Simulation summary

1. perovskite SrFeO3, Sn(Fe), 1 in 7: r2SCAN+rVV10 (remark: doubtful: it includes the strain energy of another functional's geometry) substitutional energy -0.37 eV
2. BaNi2P2O8 (R-3), Ge(P), 1 in 8: HSE06 hybrid DFT (remark: not the ground state; doubtful: it includes the strain energy of another functional's geometry) substitutional energy 5.76 eV
3. ordered Rb0.5K0.5FeSe2 (C2), P(Se) (5-fold site), 1 in 16: r2SCAN+rVV10 substitutional energy 1.89 eV
4. SrAl4O7 (C2/c), Se(Al) (site 1 of 2), 1 in 8: GGA-PBEsol substitutional energy 8.31 eV